Calculated properties

We ran r²SCAN on YSc2Cu4Ge2Si2 (Immm) and found that its plasma frequency is 3.12 eV, its rms band velocity at the Fermi level is 5.64 ×10⁵ m/s, its electrical resistivity times electron MFP is 30.3 ×10⁻¹⁶ Ω m², its minimum plasma frequency is 2.40 eV, its ωp,max is 3.60 eV and its ρλ product along the best axis is 25.1 ×10⁻¹⁶ Ω m².
When NbAu (P4/mmm) is calculated with r²SCAN, the electronic density of states N(EF) with SO coupling is 0.75 per eV per atom.